{"compound": "URu2Al10", "space_group": "Cmcm", "method": "r2SCAN", "net magnetic moment [μB per atom]": 0.00}
{"compound": "RbUTe2Cl", "space_group": "P21/m", "method": "r2SCAN+rVV10", "net magnetic moment [μB per atom]": 0.40}
{"compound": "Cu2TaS4", "space_group": "P-42m", "method": "r2SCAN+rVV10", "net magnetic moment [μB per atom]": 0.13}
{"compound": "Ni5RuPt4", "space_group": "P4/mmm", "method": "r2SCAN", "net magnetic moment [μB per atom]": 0.37}
{"compound": "Sr3La", "space_group": "P-6m2", "method": "r2SCAN", "net magnetic moment [μB per atom]": 0.25}
{"compound": "La2MnRh4Ge3", "space_group": "P-4m2", "method": "r2SCAN", "net magnetic moment [μB per atom]": 0.00}
{"compound": "LaCo3Ga2", "space_group": "P6/mmm", "method": "r2SCAN", "net magnetic moment [μB per atom]": 0.00}
{"compound": "Ba8Ag3Au", "space_group": "R-3m", "method": "r2SCAN+rVV10", "net magnetic moment [μB per atom]": 0.09}